Crystal	Case	Theory	Remark	Result
polar orthorhombic (Pca21) HfO2 with Y on 3.12% of the cation sites and P on 3.12% of the cation sites	stress-free, one quasi-random Hf30YPO64 cell, single domain, axis 1 the long one and 3 along the polarization as counted from fluorite	r²SCAN+rVV10	not checked against measurements	piezoelectric tensor element e33 -1.22 C/m2; piezoelectric tensor element e31 -1.66 C/m2; piezoelectric tensor element e32 -1.44 C/m2; piezoelectric tensor element e15 -0.20 C/m2; piezoelectric tensor element e24 0.63 C/m2
polar o-HfO₂ with 6.25% of the cations replaced by La, placed by filling adjacent cation planes normal to its b axis in turn, and 1.56% of the O sites vacant for compensation	zero external stress, Hf₃₀La₂O₆₃ periodic cell, one domain, index 1 for the long axis and 3 for the polar axis, pointing along P relative to fluorite	HSE06	not checked against measurements	piezoelectric tensor element e33 -1.56 C/m2; piezoelectric tensor element e31 -2.29 C/m2; piezoelectric tensor element e32 -1.51 C/m2; piezoelectric tensor element e15 -0.49 C/m2; piezoelectric tensor element e24 0.43 C/m2
La/H co-substituted polar orthorhombic HfO₂, La at 3.12% of the cation sublattice and H at 1.56% of the anion sublattice	0 GPa, Hf₃₁LaO₆₃H quasirandom supercell, single configuration, single domain, 1-axis on the long axis, 3-axis on the polarization vector as defined from cubic fluorite	r2SCAN	not checked against measurements	piezoelectric tensor element e33 -1.30 C/m2; piezoelectric tensor element e31 -1.87 C/m2; piezoelectric tensor element e32 -1.45 C/m2; piezoelectric tensor element e15 -0.31 C/m2; piezoelectric tensor element e24 0.58 C/m2
wz-ZnO with a cation-site Ca concentration of 50%	σ = 0, monodomain, single SQS configuration, Zn₂₄Ca₂₄O₄₈	LDA	not checked against measurements	piezoelectric tensor element e33 2.49 C/m2; piezoelectric tensor element e31 -0.53 C/m2; piezoelectric tensor element e15 -0.21 C/m2; effective piezoelectric stress coefficient e31,f of a clamped film -2.68 C/m2
polar orthorhombic (Pca21) HfO₂ with Al on 6.25% of the cation sites and Mo on 3.12% of the cation sites	0 GPa, Hf₂₉Al₂MoO₆₄ quasirandom supercell, single configuration, single domain, 1-axis on the long axis, 3-axis on the polarization vector as defined from cubic fluorite	PBEsol	not checked against measurements	piezoelectric tensor element e33 -1.75 C/m2; piezoelectric tensor element e31 -2.63 C/m2; piezoelectric tensor element e32 -1.85 C/m2; piezoelectric tensor element e15 -0.45 C/m2; piezoelectric tensor element e24 0.73 C/m2
o-ZrO₂ (Pca2_1) anion-codoped with N (1.56% of the anion sites) and H (1.56% of the anion sites)	zero external stress, Zr₃₂O₆₂NH periodic cell, one domain, index 1 for the long axis and 3 for the polar axis, pointing along P relative to fluorite	LDA	not checked against measurements	piezoelectric tensor element e33 -1.58 C/m2; piezoelectric tensor element e31 -1.09 C/m2; piezoelectric tensor element e32 -1.64 C/m2; piezoelectric tensor element e15 -0.17 C/m2; piezoelectric tensor element e24 0.72 C/m2
polar orthorhombic (Pca21) Hf₀.₅Zr₀.₅O₂ with Al on 6.25% of the cation sites and Ta on 6.25% of the cation sites	coherently strained (001) film, 0% biaxial, disorder represented by one Hf₁₄Zr₁₄Al₂Ta₂O₆₄ quasirandom cell, single ferroelectric domain, 1-axis long, 3-axis parallel to the fluorite-referenced polarization	LDA	not checked against measurements	piezoelectric tensor element e33 -1.67 C/m2; piezoelectric tensor element e31 -1.72 C/m2; piezoelectric tensor element e32 -1.64 C/m2; piezoelectric tensor element e15 -0.27 C/m2; piezoelectric tensor element e24 0.77 C/m2